Calculated properties

| formula | space group | case | method | result |
|---|---|---|---|---|
| hexagonal SnWS2Se2 | P-6m2 | - | LDA+SOC | calculated band gap 0.00 eV |
| Pt5NiSi3 | Amm2 | -1% biaxial strain in the (001) plane | GGA-PBEsol | longest distance from Si to its first shell of neighbours 2.673 Å; strain normal to the (001) plane 1.557 % |